Calculated properties

Crystal & Symmetry & System & Method & Remark & Surface energy [J/m²] \\
\hline
PtNdSi(103) surface & No. 109 & - & r²SCAN & - & 1.46 \\
GaInY2Ge(013) surface & No. 26 & - & r²SCAN & - & 1.12 \\
Cr2TeO6 & P42/mnm & (210) surface & r²SCAN & may be polar & 1.52 \\
YScO4(11-1) surface & No. 8 & - & r²SCAN & - & 0.91 \\